HfO₂:Mg (Pca2₁, 3.12% cation-site substitution, 1.56% of O sites vacant for charge balance) ((001) layer strained biaxially by +2%, random alloy modelled by a single Hf₃₁MgO₆₃ SQS, no domain walls, long axis as 1 and polarization direction as 3, fluorite taken as the nonpolar reference) was studied in LDA (remark: not checked against measurements), where its clamped-film piezoelectric coefficient d33,f along the film normal equals -5.31 pm/V.

polar orthorhombic (Pca21) Hf0.5Zr0.5O2 ((011) film at -2% biaxial strain, one quasi-random Hf16Zr16O64 cell, single domain, axis 1 the long one and 3 along the polarization as counted from fluorite) was studied in PBEsol (remark: not checked against measurements), where its clamped-film piezoelectric coefficient d33,f along the film normal equals -0.82 pm/V.

Within r2SCAN, wurtzite Al0.67Sc0.33N with Y on 8.33% of the cation sites ((0001) film at +3% biaxial strain, one quasi-random Al28Sc16Y4N48 cell, single domain) (remark: the same calculation in r2SCAN+rVV10 missed its lab check; functionals disagree widely) is found to have a clamped-film piezoelectric coefficient d33,f along the film normal of 26.25 pm/V.

Within LDA, Hf₀.₅Zr₀.₅O₂:La (Pca2₁, 6.25% cation-site substitution, 1.56% of O sites vacant for charge balance) ((001) layer strained biaxially by -2%, random alloy modelled by a single Hf₁₅Zr₁₅La₂O₆₃ SQS, no domain walls, long axis as 1 and polarization direction as 3, fluorite taken as the nonpolar reference) (remark: not checked against measurements; functionals disagree widely) is found to have a clamped-film piezoelectric coefficient d33,f along the film normal of -3.27 pm/V.